Simulation summary

Task: estimate the r²SCAN result for the (20-1) face of Bi4 Rh7 S4 [C2/m, no. 12] (top layer 2 Rh, then Bi).
Answer: WF 4.14 eV

Task: estimate the r²SCAN result for the (111) face of In2 O1 Y6 [Fm-3m, no. 225] (top layer O, then Y3In).
Answer: WF 3.44 eV

Task: estimate the r²SCAN result for the (102) face of C2 Si1 V5 [I4/mcm, no. 140] (top layer C, then V).
Answer: WF 4.21 eV

Q: What does r²SCAN give for the (100) face of antiperovskite Yb3SnO [Pm-3m, no. 221] (top layer Yb2O, then YbSn)?
A: The WF is 3.21 eV.

Q: What does r²SCAN give for the (111) face of Ca1 P1 Pd3 [Aea2, no. 41] (top layer Ca2Pd2, then Pd)?
A: The WF is 4.06 eV.

Q: What does r²SCAN give for the (101) face of La1 Ni1 Pd1 Si2 [I-4m2, no. 119] (top layer La, then Ni)?
A: The WF is 1.98 eV.

Task: estimate the r²SCAN result for the (001) face of Ba1 Cu2 P4 [Fddd, no. 70] (top layer Ba, then 2 P).
Answer: WF 2.10 eV

Task: estimate the r2SCAN+rVV10 result for the (10-11) face of Bi10 Te3 [R-3m, no. 166] (top layer Te, then Bi and Bi).
Answer: WF 4.22 eV

Q: What does r²SCAN give for the (001) face of Ir2 Nb5 Ti1 [P-4m2, no. 115] (top layer half a plane of Ti, then Nb2Ir)?
A: The WF is 4.02 eV.

Q: What does r²SCAN give for the (110) surface of PrOs4B4 [P42/n] (ending in half a plane of Pr over B)?
A: The WF is 3.14 eV.

In experiments on ScB2 (P6/mmm), the work function is 2.9 eV (Richardson constant 4.6 A/cm2K2).
Task: estimate the r²SCAN result for the (10-10) face of AlB2-type ScB2 (top layer half a plane of Sc, then B).
Answer: WF 2.76 eV

Q: What does r²SCAN give for the (001) face of Ag1 Zr2 [I4/mmm, no. 139] (top layer Zr, then Zr)?
A: The WF is 3.75 eV.